Calculated properties

- ZrRhCu [Cmcm]: DFT (PBEsol) formation energy -0.54 eV per atom
- rhombohedral In$_7$Te$_{10}$ [R32, rhombohedral]: r2SCAN+rVV10 formation energy -0.42 eV per atom